Computed values

compound	symmetry	theory	result
Mn2FeGeN	P4/mmm	DFT-r2SCAN	volume 12.2 Å³/atom
CrTiF6	C2/m	DFT-HSE06	calculated band gap 2.48 eV
Cr4OF11	P1	r2SCAN+U	elastic constant (C45) 1.9 GPa; elastic constant (C46) -2.4 GPa; elastic constant (C56) -36.4 GPa
Ca2Ag3Ge2	C2/m	DFT-r2SCAN	reflectance (450 nm) 52 %; reflectance (550 nm) 54 %; reflectance (633 nm) 55 %; reflectance (650 nm) 55 %
Sr2SnGe	Amm2	DFT-r2SCAN	states at the Fermi level per eV per atom of its element (Sr 4d) 0.35; states at the Fermi level per eV per atom of its element (Sn 5s) 0.027; states at the Fermi level per eV per atom of its element (Sn 5p) 0.19; states at the Fermi level per eV per atom of its element (Ge 4s) 0.032; states at the Fermi level per eV per atom of its element (Ge 4p) 0.21
Y2ScZr	Amm2	DFT-r2SCAN	volume 28.5 Å³/atom
MgH2Cl2	C2/m	r2SCAN+rVV10	nearest neighbours (H–H) 0.74 Å; nearest neighbours (Mg–Cl) 2.50 Å
Zr3RuCu	Cmcm	DFT-r2SCAN	quadrupole coupling size (Cu) 11.6 MHz; highest NQR line (Cu) 5.80 MHz